## CaMnFeGe2 [#129]
r2SCAN meta-GGA results
volume per atom: 18.0 A^3/atom

## Y2OBr2 [P-3m1]
r2SCAN+rVV10 results
shear modulus of elasticity: 24 GPa
modulus of elasticity: 61 GPa

## RbK2ScV2O8 [P-3m1]
a search for hops corrected in HSE06 (with a learned potential, which alone relaxed some or all structures) results
copper interstitial migration energy along the most favorable pathway (HSE06): 0.598 eV

## Ta2Nb3C4 [#12]
DFT (PBEsol) results
magnetization M: 0.00 μ_B/atom

## HfTa2N4 [#63], (023)-oriented surface
r2SCAN meta-GGA results
WF: 3.93 eV

## ScTa2S6 [#12]
r2SCAN+D4 results
interlayer sliding barrier: 2.03 meV/Å^2
interlayer sliding barrier (at the harder gap if there are two): 2.03 meV/Å^2

## beta-BiNbO4, tantalum interstitial defect (Ta(i))
r2SCAN, against HSE06's band edges results
deepest defect energy level (above the VBM or below the CBM, whichever is closer): 1.23 eV

## CaZrNi2As2 [P-3m1]
r2SCAN meta-GGA results
orientationally averaged coefficient of linear thermal expansion α_L at 300 K from fully quasiharmonic r²SCAN calculations: 11.6 ppm/K
absolute ratio of negative- to positive-Grüneisen mode contributions to thermal expansion at 300 K, calculated with r²SCAN: 0.00 %

## Na3GdI2Br4 [#5], (021)-oriented surface
r2SCAN meta-GGA results
surface energy per unit area: 0.17 J/m2

## CaMgTi2O6 [#146], hydrogen interstitial defect (H(i))
r2SCAN, against HSE06's band edges results
donor depth below E_c: 1.19 eV
deepest defect energy level (above the VBM or below the CBM, whichever is closer): 1.19 eV
defect formation energy of the +1 hydrogen interstitial at the valence band edge with respect to gaseous H2: -2.18 eV

## Cu8Si [Cmcm]
r2SCAN+rVV10 results
crystal density: 8.71 g/cm^3
formation energy ΔE_cp relative to the most competing phases: 8 meV atom⁻¹
cohesive energy per atom: 4.25 eV/atom
density of states at the Fermi energy: 0.25 per eV per atom

## Zn3TeS2 [#9], calcium interstitial defect (Ca(i))
r2SCAN, against HSE06's band edges results
donor depth below E_c: 1.06 eV
deepest defect energy level (above the VBM or below the CBM, whichever is closer): 1.06 eV

## LaNiSn2 [#63]
r2SCAN+rVV10 results
K_0: 86 GPa

## Hf2Zr2O [#12], (111)-oriented surface
r2SCAN meta-GGA results
WF: 3.79 eV

## Ti2ZnN MAX phase
r2SCAN meta-GGA results
crystal density: 5.58 g/cm^3
formation energy ΔE_cp relative to the most competing phases: 37 meV atom⁻¹
cohesive energy per atom: 5.04 eV/atom
density of states at the Fermi energy: 0.47 per eV per atom

## YAlGeO5 [Pbam]
r2SCAN meta-GGA results
formation energy ΔE_cp relative to the most competing phases: 16 meV atom⁻¹
cohesive energy per atom: 6.22 eV/atom

## pyrochlore Lu2Sn2O7
HSE06 hybrid DFT results
volume per atom: 12.4 A^3/atom

## Sc3SbTe2 [#63]
r2SCAN+rVV10 results
formation energy from the elements: -1.32 eV/atom

## NbBe4 [#139], (105)-oriented surface
r2SCAN meta-GGA results
surface energy per unit area: 3.12 J/m2

## Fe4Ti2O9 [P-3], (10-14) surface
r2SCAN meta-GGA results
WF: 4.99 eV

## Mg3CdZn12S16 [I-43m]
r2SCAN meta-GGA results
magnetization M: 0.00 μ_B/atom

## Cd4Te2SeS [I-4]
r2SCAN+rVV10 results
formation energy from the elements: -0.62 eV/atom

## AgGaTeS [#9], neutral silver vacancy (VAg), silver-rich environment
r2SCAN+rVV10 results
formation energy E_f: 0.55 eV

## Na2ICl [#166]
HSE06 hybrid DFT results
theoretical minimum direct energy gap: 4.26 eV